Computed values

Ni2AuSn [F-43m] by MACE-MPA-0 (machine-learned potential) -> volume 15 Å³ per atom